DFT-PBE predicts that rhombohedral AgMnF4 in R-3, #148 has a formation energy per atom of -1.93 eV/atom.